With r²SCAN, we obtain for a P–F defect pair (P<sub>N</sub>–F<sub>i</sub>) in GaN (charge state +1) (remark: such values missed their lab check) an initial-state E<sub>B</sub>(defective) − E<sub>B</sub>(pristine) for N 1s, averaged over 2 atoms 2.9 Å from the defect center of 0.40 eV, an initial-state E<sub>B</sub>(defective) − E<sub>B</sub>(pristine) for N 1s, averaged over 2 atoms 3.0 Å from the defect center of 0.18 eV, an initial-state N 1s core-level binding energy shift relative to the pristine crystal for an atom 3.3 Å from the defect center of 0.61 eV, an initial-state E<sub>B</sub>(defective) − E<sub>B</sub>(pristine) for N 1s, averaged over 2 atoms 3.5 Å from the defect center of 0.20 eV, an initial-state N 1s core-level binding energy shift relative to the pristine crystal for an atom 3.7 Å from the defect center of 0.70 eV and an initial-state N 1s core-level binding energy shift relative to the pristine crystal for an atom 4.9 Å from the defect center of 0.62 eV.
Calculations on a B–vacancy defect pair (BSi–VN) in β-Si<sub>3</sub>N<sub>4</sub> (defect charge 0, at the N position coordinated by 3 silicon atoms at 1.73 Å) with r²SCAN (remark: such values missed their lab check) yield an initial-state N 1s core-level binding energy shift relative to the pristine crystal for an atom 3.8 Å from the defect center of -0.16 eV and an initial-state N 1s core-level binding energy shift relative to the pristine crystal for an atom 3.9 Å from the defect center of -0.15 eV.
With r²SCAN, we obtain for a Zn–H defect pair (Zn<sub>Al</sub>–H<sub>i</sub>) in AlN (charge state 0) (remark: such values missed their lab check) an initial-state N 1s core-level binding energy shift relative to the pristine crystal for an atom 1.9 Å from the defect center of 0.82 eV, an initial-state N 1s core-level binding energy shift relative to the pristine crystal for an atom 2.1 Å from the defect center of -0.17 eV, an initial-state E<sub>B</sub>(defective) − E<sub>B</sub>(pristine) for N 1s, averaged over 2 atoms 2.2 Å from the defect center of -0.17 eV and an initial-state N 1s core-level binding energy shift relative to the pristine crystal for an atom 3.3 Å from the defect center of 0.34 eV.